Simulation summary

Within PBEsol, Ni₈Sn₂Sb [Immm] (remark: without LO-TO splitting) is found to have a highest zone-center phonon frequency of 268 cm⁻¹. Within MACE-MPA-0 (machine-learned potential), Sc₂Zn₃Al [P6₃/mmc] (remark: without LO-TO splitting) is found to have a highest zone-center phonon frequency of 271 cm⁻¹. LaPd2Au [Pmma] was studied in PBEsol (remark: without LO-TO splitting), where its highest zone-center phonon frequency equals 235 cm⁻¹. Within PBEsol, Fr₃FeF₆ [Fm-3m] (remark: without LO-TO splitting) is found to have a highest zone-center phonon frequency of 501 cm⁻¹. CsCaMnCl₆ [C2] was studied in PET-OMat-S (machine-learned potential) (remark: without LO-TO splitting), where its highest zone-center phonon frequency equals 327 cm⁻¹. Li₂PbF₆ [P-31m] was studied in PBEsol (remark: without LO-TO splitting), where its highest zone-center phonon frequency equals 495 cm⁻¹. RbGaPH [P3m1] was studied in PET-MAD-S 1.6 (machine-learned potential) (remark: without LO-TO splitting), where its highest zone-center phonon frequency equals 1633 cm⁻¹. ScVB₄ [P6/mmm] was studied in PET-OMAD-S (machine-learned potential) (remark: without LO-TO splitting), where its highest zone-center phonon frequency equals 852 cm⁻¹. Within MEAM (force field), Fe8Co [I4/mmm] (remark: without LO-TO splitting) is found to have a highest zone-center phonon frequency of 281 cm⁻¹. Within PET-OMAD-S (machine-learned potential), SrMgAu2Zn2 [P-3m1] (remark: without LO-TO splitting) is found to have a highest zone-center phonon frequency of 219 cm⁻¹. Mg₅Pt₆Al [Immm] was studied in PBEsol (remark: without LO-TO splitting), where its highest zone-center phonon frequency equals 349 cm⁻¹. KGaH₂ [Cmcm] was studied in PET-OMat-S (machine-learned potential) (remark: without LO-TO splitting), where its highest zone-center phonon frequency equals 1565 cm⁻¹. BaGdO3 [R-3c] was studied in MACE-MPA-0 (machine-learned potential) (remark: without LO-TO splitting), where its highest zone-center phonon frequency equals 569 cm⁻¹. Within PET-OMat-S (machine-learned potential), W₂MoCo₃ [Pmm2] (remark: without LO-TO splitting) is found to have a highest zone-center phonon frequency of 234 cm⁻¹. ScGaAl [Pnma] was studied in PBEsol (remark: without LO-TO splitting), where its highest zone-center phonon frequency equals 312 cm⁻¹. Mg8LaSb6 [R-3] was studied in PBEsol (remark: without LO-TO splitting), where its highest zone-center phonon frequency equals 255 cm⁻¹. Within PET-OMAD-S (machine-learned potential), TaNbIn [I4mm] (remark: without LO-TO splitting) is found to have a highest zone-center phonon frequency of 192 cm⁻¹. SrAu₂AgGe [Imm2] was studied in PET-OMAD-S (machine-learned potential) (remark: without LO-TO splitting), where its highest zone-center phonon frequency equals 205 cm⁻¹. Within PET-OMat-S (machine-learned potential), Sc8Hf2Zr [P-1] (remark: without LO-TO splitting) is found to have a highest zone-center phonon frequency of 205 cm⁻¹. Within PET-OMat-S (machine-learned potential), Sc5GeS5 [C2/m] (remark: without LO-TO splitting) is found to have a highest zone-center phonon frequency of 303 cm⁻¹. Ru₄RhPt₃ [P4mm] was studied in PBEsol (remark: without LO-TO splitting), where its highest zone-center phonon frequency equals 249 cm⁻¹. Within PBEsol, Ta₄AuC₂As [P-6m2] (remark: without LO-TO splitting) is found to have a highest zone-center phonon frequency of 667 cm⁻¹. Within PBEsol+D3(BJ), Mg₂Al₂Se₃Te₂ [P-3m1] (remark: without LO-TO splitting) is found to have a highest zone-center phonon frequency of 470 cm⁻¹. Within SevenNet-0 (machine-learned potential), Rh₂PdSi₂ [P4/mbm] (remark: without LO-TO splitting) is found to have a highest zone-center phonon frequency of 360 cm⁻¹. Within PBEsol, BeZn₂SeTe₂ [P3m1] (remark: without LO-TO splitting) is found to have a highest zone-center phonon frequency of 510 cm⁻¹. MnCo₅ [P4/mmm] was studied in SevenNet-0 (machine-learned potential) (remark: without LO-TO splitting), where its highest zone-center phonon frequency equals 316 cm⁻¹. Within SevenNet-0 (machine-learned potential), Ba₂Sr₃Pd [Immm] (remark: without LO-TO splitting) is found to have a highest zone-center phonon frequency of 119 cm⁻¹. MnFeCoNi [P3m1] was studied in PET-OMat-S (machine-learned potential) (remark: without LO-TO splitting), where its highest zone-center phonon frequency equals 311 cm⁻¹. RhPdBi₄ [P4/mmm] was studied in PET-MAD-S 1.6 (machine-learned potential) (remark: without LO-TO splitting), where its highest zone-center phonon frequency equals 126 cm⁻¹. Within PBEsol, CoCuIn₃ [P3m1] (remark: without LO-TO splitting) is found to have a highest zone-center phonon frequency of 210 cm⁻¹. FeCu₂Al₄ [R-3m] was studied in SevenNet-0 (machine-learned potential) (remark: without LO-TO splitting), where its highest zone-center phonon frequency equals 309 cm⁻¹. Within MACE-MPA-0 (machine-learned potential), FeIr2Pd [R3m] (remark: without LO-TO splitting) is found to have a highest zone-center phonon frequency of 264 cm⁻¹.